| compound | system | theory | remark | binding energy with respect to atomic H (positive = exothermic binding) at EF = EV of amorphous InGaZnO4 [eV] | energy required to remove the H atom to a free atom, with the Fermi level at midgap of amorphous InGaZnO4 [eV] | dissociation energy for release of a free H atom, EF = E_CBM of a-InGaZnO4 [eV] |
|---|---|---|---|---|---|---|
| tin on gallium's site with extra hydrogen near the interface of amorphous SiO2 on amorphous InGaZnO4, model 2 | 2.5 Å from interface 1 on the amorphous InGaZnO4 side | HISS | one site in one model; includes a wider rearrangement of the stack; not checked against measurements | 5.44 | 3.66 | 1.88 |